| Formula | Space group | Theory | Computed minimum direct band gap [eV] |
|---|---|---|---|
| Au₂Ga₂SeTe₃ | C2 | HSE06 | 0.208 |
| Li6S2Se | I4/mmm | HSE06 | 4.378 |